Computed values

Al atom dissolved interstitially in amorphous CaMgSi2O6, charge state q = +3, electron chemical potential at midgap, average over the cells' most stable sites | PBEsol on r2SCAN geometries (remark: not checked against measurements; a learned potential made the glass) | solution energy referenced to bulk Al: -2.16 eV | solution energy relative to a free aluminum atom: -5.97 eV
rutile TiO2–SiO2 with (100) superlattice ordering, 3/3 cation-layer period, stress-free, P2/m symmetry, axes of the parent rutile cell | DFT-LDA (remark: not checked against measurements) | unit-cell dimension a: 4.424 Å | unit-cell edge length b: 4.310 Å | unit-cell edge length c: 2.789 Å | Vf.u.: 26.59 Å³ | max. cell-angle deviation from 90°: 0.2 °
the aqueous cleavage of the Si-H bond of SiH2(SiH3)-H (a cluster model of silicon) by OH⁻, 3 further explicit waters, etchant at 1 mol/L, associative path | PBE0-D3(BJ)/SMD//B3LYP-D4 (remark: this method missed its lab check) | ΔG(separated reactants → reactant complex) at 25 °C: 28.7 kJ/mol | G(TS1) − G(separated reactants) for Si–O formation at 25 °C: 52.5 kJ/mol | ΔG of the first intermediate (adduct) vs. separated reactants at 25 °C: 40.2 kJ/mol | G(TS2) − G(separated reactants) for the Si–H bond-breaking step at 25 °C: 63.3 kJ/mol | relative Gibbs energy ΔG of INT2 (bond cleaved, incoming group bound to the central atom, 25 °C, separated reactants as zero): 49.7 kJ/mol | G_rel of the product complex (25 °C, reference: infinitely separated reactants): -51.6 kJ/mol
gas-phase reaction [GaI3]2 → 2 GaI3 | a collision-limit estimate on CCSD(T)//PBE0-D3(BJ) (remark: not checked against measurements) | log10 of an upper bound on the high-pressure rate constant in s⁻¹ at 200 °C: 10.5 | log10 of an upper bound on the high-pressure rate constant in s⁻¹ at 300 °C: 12.0 | log10 of an upper bound on the high-pressure rate constant in s⁻¹ at 400 °C: 13.1
one Al atom on free-standing pristine graphene, at 6% biaxial tension, where it lands | r2SCAN+rVV10 (remark: this method missed its lab check) | atom-to-midplane distance of the sheet: 2.10 Å
gas-to-solid reaction forming one TaSi2(s) from TaI5(g) and 13/4 SiH2I2(g), with 5/4 SiI4(g) and 13/2 HI(g) as by-products | CCSD(T) with measured sublimation enthalpies and rev-vdW-DF2's formation energy of the solid | change in enthalpy on reaction, ΔH, at 298 K: 2.04 eV
model structure 2 for the SiO2-on-Si(111) system, mean line of the regular O atoms inside the amorphous SiO2 in a stack | r2SCAN ΔSCF on HSE06 geometries (remark: one small model of the interface) | binding energy of the oxygen 1s core level with respect to the top of the silicon valence band, calibrated on one measured line: 532.49 eV
vapor-phase elimination of atomic H from InH3(OH2) to give InH2(OH2) | PBE0-D3(BJ)//ωB97X-D3(BJ) (remark: not checked against measurements) | D_0: 2.98 eV
alpha-Al2O3 (space group R-3c), Br on O's site, net spin 0 μB at charge +5 and 1 μB at charge +4 | DD-r2SCAN (remark: it has rearranged away from the named sites; one charge is never the lowest (negative U); an unsure charge correction; such values missed their lab check) | vertical luminescence energy for conduction-band electron capture, initial defect charge +5: 5.73 eV | Franck-Condon photoionization energy for hole release from charge +5: 4.42 eV
an extra Na atom in amorphous AlN, Fermi level at mid-gap | HSE06 on r2SCAN geometries (remark: not checked against measurements; a learned potential made the glass) | energetically favoured charge state: 1 e
V_O in a-In-Zn-O (In:Zn = 1:1), average of 3 sites, O surrounded by 3 In + 1 Zn | HSE (remark: a learned potential made the glass; not checked against measurements; the RPA puts such levels lower in energy; leaves out sites that trap nothing; some of its traps are shallow in r2SCAN, and may ionise in a larger cell) | +2/0 thermodynamic charge-state transition level below the conduction band minimum, one site for both charges: -0.16 eV
gas-phase dissociative ionization e⁻ + GaMe(nBu) → GaMe⁺ + nBu + 2 e⁻ | B2GP-PLYP-D3(BJ)//ωB97X-D3(BJ) (remark: not checked against measurements) | thermochemical threshold Eth(0 K): 9.01 eV
amorphous SiOCN containing 11 atomic percent hydrogen (modeled as Si40O40N18C10H14), one triplet O2 molecule, site: one cell's bottleneck, ring: 10 Si, 4 C, 6 O, center to nearest atom of undisturbed glass: 1.34 Å, shortest contact: O–H 2.14 Å | transition-state theory on r2SCAN+rVV10 (remark: not checked against measurements; the glass is a bond-switching model; the search can miss sites where the gas takes an electron or reacts; the barrier is only a lower bound for its path; uncertain by an order of magnitude or more; a real film may be far more permeable) | log10(P in mol/m/s/Pa) for the given cell, dilute-gas regime, 25 °C: -23.5 | log10(P in mol/m/s/Pa) for the given cell, dilute-gas regime, 200 °C: -20.3 | log10(P in mol/m/s/Pa) for the given cell, dilute-gas regime, 400 °C: -18.6
gas-phase reaction PtF5 → PtF4 + F | RPBE//PBE0-D3(BJ) (remark: not checked against measurements; spin-orbit coupling is treated only roughly) | ΔrH(298 K): 141.3 kJ/mol
amorphous indium-gallium oxide (3:1 In:Ga), In atom (bonded to 5 O; to 6 O without the defect; 2.65 Å from the defect) at interstitial H (charge -1; as a hydroxyl; nearest metals In at 2.7 Å, In at 2.7 Å, In at 2.7 Å, Ga at 2.8 Å and In at 3.2 Å) | HSE06 on r2SCAN geometries (remark: such values missed their lab check, which had only other elements; a learned potential made the glass; metals trap two of the electrons, and in HSE06 such forms are almost never as stable as charge +1; includes a lasting rearrangement of the glass) | ¹¹⁵In quadrupole coupling C_Q (eQV_zz/h): -125 MHz
neutral Zr atom interacting with a neutral Ba atom in vacuum, lowest electronic state found, relative to the separated-atom limit | scalar-relativistic Hartree-Fock (remark: not checked against measurements) | interatomic potential at 2.4 Å: 1.725 eV | interatomic potential at 2.6 Å: 0.734 eV
gas-phase electron-impact dissociative ionization W(CO)(PH3) + e⁻ → CO⁺ + W(PH3) + 2e⁻ | PBE0-D3(BJ)//ωB97X-D3(BJ) (remark: not checked against measurements; a ground state's spin is unsure) | thermochemical threshold Eth(0 K): 16.12 eV
slab of hexagonal wurtzite GaN(0001) in contact on both sides with the (0001) surface of short-circuited cobalt electrodes, 8 cation planes thick, hcp Co strained to fit the film, abrupt single-domain model | HSE06 band edges on the r2SCAN+rVV10 line-up (remark: this method missed its lab check; an electrode reconstructed; in GaN, electron barriers came out too high and hole barriers too low) | electron SBH at the interface on the tail side of the polarization vector: 1.12 eV | electron barrier Φe at the interface with positive bound polarization charge: 1.69 eV | Φp (P pointing away from the interface): 2.12 eV | hole barrier height for polarization directed toward the interface: 1.54 eV
non-symmetric 78° GB on (-7 -4 5)_1/(-8 -1 -5)_2 in the θ phase of CuAl2 | r2SCAN + Landauer transport (remark: this method missed its lab check on pure metals' clean boundaries) | specific resistance: 0.947 fΩ m² | mean probability of electron backscattering into the (-7 -4 5) grain for incidence from that grain: 47.9 % | mean probability of electron backscattering into the (-8 -1 -5) grain for incidence from that grain: 47.3 % | Landauer conductance divided by cross-sectional area: 0.5022 ×10¹⁵ S/m²
clean Co(0001), surface Co atom (bonded to 9 Co, and to Cl of the adsorbate; 0.1 Å above the adsorbate-free surface's top heavy atom; one of 7 alike) beside reacted Si2Cl6 (split into Cl3Si2 (on Co) and 3 × Cl (on Co)), adsorbed at an areal density of 1.19/nm² | RPBE ΔSCF on r2SCAN+rVV10 geometries (remark: its lab check passed, but had no case like this; its calibration, in a metal, may not carry over; other products may be lower; about the mean of a spin-split line) | Co 2p3/2 BE (vs. EF, one-point calibration to experiment): 778.02 eV
an O vacancy in amorphous InGaZnO4 of low density (5.53 g/cm³), 168-atom sample no. 7 | HISS (remark: a learned potential made the glass; not checked against measurements; corrected for the glass's own relaxation) | energy separation EC − ET for the +2/0 transition between the lowest-energy sites of the two charge states: 0.20 eV
ZrO2, tetragonal, S.G. P42/nmc, 6.25% of cation sites occupied by Ge, epitaxially strained to the (111) plane of the polar phase at -2% biaxial strain, in its own lowest-energy orientation, single Zr30Ge2O64 SQS | r2SCAN+rVV10 (remark: this method missed its lab check) | mean static dielectric constant at fixed strain: 45.0 | clamped out-of-plane static dielectric constant, with the fourfold axis tilted about 55° from the normal: 60.4 | lowest principal low-frequency permittivity at constant strain, electronic plus ionic: 18.7 | second-largest principal static permittivity at constant strain: 36.0 | greatest principal value of the static relative permittivity tensor at zero strain change: 80.4
Mg2BaGe2 (space group #139), DFT-r2SCAN optimised crystal structure | GGA-PBEsol | product of bulk resistivity and electron mean free path for current along a, with constant mean free path: 43.4 ×10⁻¹⁶ Ω m² | resistivity–mean free path product for transport along c, constant-λ approximation: 32.3 ×10⁻¹⁶ Ω m² | resistivity-mean free path product ρλ in the constant-λ approximation (from the orientationally averaged conductivity): 38.9 ×10⁻¹⁶ Ω m²
borophosphosilicate glass with three B and two P to 14 Si (modelled as Si28B6P4O75), reaction P-O + HF → P-F + H-O of one molecule with one P-O bond, at one 1.57 Å bond picked for a low transition state and for a low product, with the attacked P bonded to 4 O, and the leaving O to 1 P and 1 Si at an angle of 151° to the bond | transition-state theory on r2SCAN+rVV10 (remark: not checked against measurements; the glass is a bond-switching model; other bonds change too; may be several orders of magnitude too high; the highest of 2 saddles; the H passes by way of another atom; a higher saddle may lie on the way; no tunnelling or back reaction) | log10 of the first-order rate constant in s⁻¹ at 25 °C for a molecule adjacent to the bond: -4.8 | log₁₀ k_eff (effective rate per bond in s⁻¹, equilibrium with 1 bar gas, 25 °C): -4.8
[Ru(C3H3O4)(H2O)4]²⁺(aq), octahedral, doublet, ligand bound by 2 carboxyl O, protonated at carboxyl O; ligand, in any protonation state: malonate | B3LYP-D4/C-PCM with no outer waters | highest harmonic frequency: 3786 cm⁻¹
neutral K atom interacting with a neutral Zr atom in vacuum, sign convention: + for a positive Zr end, state: lowest found | scalar-relativistic r2SCAN | dipole moment at R = 1.2 Å: 0.14 D | dipole moment at R = 1.3 Å: 0.20 D | dipole moment at R = 1.4 Å: -0.24 D | dipole moment at R = 1.5 Å: -0.74 D | dipole moment at R = 1.6 Å: -1.23 D | dipole moment at R = 1.8 Å: -2.16 D
monoclinic hafnium dioxide, Mo_i center, charge -3, spin 1/2, about C1 symmetry, nucleus: Hf with 7 O at 2.06 to 2.34 Å and 1 Mo at 2.73 Å, 2.73 Å from the atom with the most spin | HSE (remark: this charge is never the stable one) | Voronoi spin population of the atom: 0.053 electrons | PAW-sphere s spin population of the atom: 0.001 electrons | spin-up minus spin-down p occupation in the atom's PAW sphere: 0.002 electrons | d-projected spin magnetization within the atom's PAW sphere: 0.036 electrons
Ta (space group Im-3m), P on Ta's site at the coherent twin boundary on (112), after sliding sideways from the ideal structure | r²SCAN | QTAIM charge of P in the site adjacent to the fault plane: -1.39 e | dNN(P), site closest to fault plane: 2.662 Å | phosphorus Bader net charge away from the fault (bulk-like site): -1.37 e | shortest interatomic distance to P at a site far from the fault: 2.745 Å | defect relaxation volume away from the fault, in the bulk-like region: -5.7 Å³
a-SiO2 with an OH site density of 4.1 sites/nm², tetrakis(dimethylamido)hafnium adsorbed on a full inhibitor layer of 1,2,4-triazole (bound by triazole + OH* → C2H2N3* + H2O; 3.4 per nm²), 1.45 nm² periodic slab, gas held at 10 Pa | transition-state theory on ωB97M-V//r2SCAN+rVV10 (remark: not checked against measurements; one patch of a glass that a learned potential made; the slab has a lower form; with estimated vibrations) | log₁₀ of the equilibrium fractional surface coverage of the undissociated molecule at 250 °C, reactions excluded: -6.9
SiHI2(ads) → SiI2(ads) + H(ads) on CoSi2(110) with mixed Co/Si termination | r2SCAN+rVV10//rev-vdW-DF2 (remark: not checked against measurements; an adsorbate has partly split) | reaction energy E_rxn, non-interacting separate adsorbates: -0.04 eV
gaseous Zn(OEt)2⁻, doublet, anion of: diethoxozinc | ωB97X-D3(BJ) | Zn partial atomic charge (Hirshfeld): 0.11 e | least positive Hirshfeld charge on one ethoxo ligand: -0.56 e | most positive Hirshfeld charge on one ethoxo ligand: -0.55 e | net Hirshfeld spin population at the Zn site: 0.80 | lowest Hirshfeld spin population on one ethoxo ligand: 0.07 | highest Hirshfeld spin population on one ethoxo ligand: 0.13
a 6-atom Co cluster on bare θ-TaN(0001), ending in Ta, lowest form found, unreacted with the surface | r2SCAN+rVV10 (remark: this method missed its lab check; the program warned about an electronic state; the slab's magnetism may be an artefact; the reference is hcp Co, though this method puts fcc lower) | E/atom above the bulk metal: 0.01 eV